Computed values

hydroxylated m-HfO2(-111) (terminal OH: 2.3 nm⁻², bridging OH: 2.3 nm⁻²) plus 6.1 nm⁻² HF, recoil ejection of H2O from the surface, H2O launched outward along the normal with 0.8847 eV, all its atoms at one velocity, no covalent anchoring, O topmost atom, cell area 1.31 nm², 0 K, one run by r2SCAN molecular dynamics (remark: may be off, as the trajectory didn't conserve energy well) => upward displacement of the H2O after 17.8 fs 0.53 angstrom, upward displacement of the H2O after 37.3 fs 1.02 angstrom, upward displacement of the H2O after 61.3 fs 1.52 angstrom, upward displacement of the H2O after 91.3 fs 2.02 angstrom